Simulation summary

When intergranular tungsten diffusion along the Σ3(111)[1-10] symmetrical tilt boundary in fcc iridium is calculated with DFT (PBEsol) (remark: the same calculation in r2SCAN missed its lab check), the ΔE_sub of W relative to the most stable W state there is 0.00 eV and the energy of substitutional W paired with an Ir-site vacancy, relative to the lowest-energy W state there is 1.41 eV.